Calculated properties

Q: What does a collision-limit estimate on r2SCAN-D4//PBE0-D3(BJ) give for the gas-phase reaction Ti(CF3)(OMe)3 → Ti(OMe)3 + CF3 (remark: not checked against measurements)?
A: The log10(k∞,max/s⁻¹) at 200 °C is -8.5, the log10(k∞,max/s⁻¹) at 300 °C is -3.5 and the log10(k∞,max/s⁻¹) at 400 °C is 0.0.

Task: estimate the result of a collision-limit estimate on PBE0-D3(BJ) for the gas-phase reaction HfH(OMe)3 → Hf(OMe)3 + H (remark: not checked against measurements).
Answer: log10(k∞,max/s⁻¹) at 200 °C -18.0, log10(k∞,max/s⁻¹) at 300 °C -11.8 and log10(k∞,max/s⁻¹) at 400 °C -7.5

Q: What does a collision-limit estimate on r2SCAN-D4//PBE0-D3(BJ) give for the gas-phase reaction AlH3(thf) → AlH3 + THF (thf: tetrahydrofuran) (remark: not checked against measurements)?
A: The log10(k∞,max/s⁻¹) at 200 °C is 4.8, the log10(k∞,max/s⁻¹) at 300 °C is 6.9 and the log10(k∞,max/s⁻¹) at 400 °C is 8.4.

Task: estimate the result of a collision-limit estimate on CCSD(T)//PBE0-D3(BJ) for the gas-phase reaction GaMe2(GeH3) → GaMe2 + GeH3 (remark: not checked against measurements).
Answer: log10(k∞,max/s⁻¹) at 200 °C -14.3, log10(k∞,max/s⁻¹) at 300 °C -8.8 and log10(k∞,max/s⁻¹) at 400 °C -4.9

Q: What does a collision-limit estimate on CCSD(T)//PBE0-D3(BJ) give for the gas-phase reaction MoCl5(AsH3) → MoCl5 + AsH3 (remark: not checked against measurements)?
A: The log10(k∞,max/s⁻¹) at 200 °C is 12.2.

Task: estimate the result of a collision-limit estimate on r2SCAN-D4//PBE0-D3(BJ) for the gas-phase reaction BH3(py) → BH3 + pyridine (py: pyridine) (remark: not checked against measurements).
Answer: log10(k∞,max/s⁻¹) at 200 °C 1.1

Q: What does a collision-limit estimate on PBE0-D3(BJ) give for the gas-phase reaction Hf(NiPr2)(OMe)3 → Hf(OMe)3 + NiPr2 (remark: not checked against measurements)?
A: The log10(k∞,max/s⁻¹) at 200 °C is -18.8, the log10(k∞,max/s⁻¹) at 300 °C is -11.8 and the log10(k∞,max/s⁻¹) at 400 °C is -7.0.

Task: estimate the result of a collision-limit estimate on CCSD(T)//PBE0-D3(BJ) for the gas-phase reaction PtCl4 → PtCl3 + Cl (remark: not checked against measurements; a large T1 diagnostic; the program warned about an electronic state).
Answer: log10(k∞,max/s⁻¹) at 200 °C -0.6, log10(k∞,max/s⁻¹) at 300 °C 2.5 and log10(k∞,max/s⁻¹) at 400 °C 4.6

Q: What does a collision-limit estimate on CCSD(T)//PBE0-D3(BJ) give for the gas-phase reaction TaCl5(AsH3) → TaCl5 + AsH3 (remark: not checked against measurements)?
A: The log10(k∞,max/s⁻¹) at 200 °C is 12.2.

Task: estimate the result of a collision-limit estimate on CCSD(T)//PBE0-D3(BJ) for the gas-phase reaction RhCp(CO)(NCMe) → RhCp(NCMe) + CO (NCMe: acetonitrile) (remark: not checked against measurements).
Answer: log10(k∞,max/s⁻¹) at 300 °C -1.0 and log10(k∞,max/s⁻¹) at 400 °C 1.9